{"formula": "CaMg2PBi", "sg": "P3m1, trigonal", "case": "(11-20) surface plane, 6.7 Å film", "xc": "DFT-r2SCAN", "conduction band minimum below the vacuum level [eV]": 3.45}
{"formula": "AuCaAs", "sg": "P63mc, hexagonal", "case": "(11-20) surface plane, 11.0 Å film", "xc": "DFT (LDA)", "conduction band minimum below the vacuum level [eV]": 3.82}
{"formula": "CdGaNO", "sg": "Pca21", "case": "(110) surface, 8.9 Å film", "xc": "DFT-HSE06", "conduction band minimum below the vacuum level [eV]": 4.01}
{"formula": "Zn5SeTe4", "sg": "Cm, monoclinic", "case": "(010) surface plane, 8.5 Å film", "xc": "DFT-r2SCAN", "conduction band minimum below the vacuum level [eV]": 3.23}
{"formula": "CaAs2", "sg": "Pnma", "case": "(010) surface, 9.4 Å film", "xc": "rSCAN", "conduction band minimum below the vacuum level [eV]": 3.09}
{"formula": "MgCs2I4", "sg": "I4/mmm, tetragonal", "case": "(100) surface plane, 11.6 Å film", "xc": "HSE03", "conduction band minimum below the vacuum level [eV]": 2.41}
{"formula": "Ga3BN3P", "sg": "P3m1", "case": "(11-20) surface, 7.9 Å film", "xc": "HISS", "conduction band minimum below the vacuum level [eV]": 3.36}
{"formula": "Zn4HgSTe4", "sg": "R3m, rhombohedral", "case": "(11-20) surface plane, 6.4 Å film", "xc": "DFT-PBEsol", "conduction band minimum below the vacuum level [eV]": 3.75}
{"formula": "CsCNSe", "sg": "Pnma, orthorhombic", "case": "(100) surface plane, 12.1 Å film", "xc": "DFT-HSE06", "conduction band minimum below the vacuum level [eV]": 1.30}
{"formula": "Sn2HfSiO6", "sg": "R3", "case": "sheet, 3 layers", "xc": "rMS-RPBEl", "remark": "doubtful", "conduction band minimum below the vacuum level [eV]": 2.11}
{"formula": "SnCsFBr2", "sg": "P21/m, monoclinic", "case": "(010) surface plane, 10.9 Å film", "xc": "DFT-HSE06", "conduction band minimum below the vacuum level [eV]": 2.34}
{"formula": "Ga2InP3", "sg": "C2, monoclinic", "case": "(100) surface plane, 5.9 Å film", "xc": "DFT-PBEsol", "conduction band minimum below the vacuum level [eV]": 4.77}